Calculated properties

AgInPdPt (F-43m)
functional: r²SCAN
ε′(633 nm): -7.3
optical dielectric constant (imaginary part, 633 nm): 11

CHfSbZr (P-3m1)
functional: r²SCAN
ε′(633 nm): -5.2
optical dielectric constant (imaginary part, 633 nm): 19

Al$_{2}$Au$_{2}$Dy (P4/nmm)
functional: r²SCAN
ε′(633 nm): -6.1
optical dielectric constant (imaginary part, 633 nm): 11

Sr3In2Ga3 (Cmcm)
functional: r²SCAN
ε′(633 nm): 3.5
optical dielectric constant (imaginary part, 633 nm): 26